| crystal | symmetry | case | method | calculated bandgap [eV] |
|---|---|---|---|---|
| trigonal CdGeSeTe | P3m1, trigonal | - | PBEsol+D3(BJ) | 0.0 |
| hexagonal BaPtTe | P6₃/mmc, hexagonal | - | HSEsol | 0.0 |
| cubic Y₆InSnC₂ | Fm-3m, cubic | - | PBEsol | 0.0 |
| trigonal MgCa₂F₆ | P-31m, trigonal | +3% uniaxial strain along [0001] | N12-SX | 9.3 |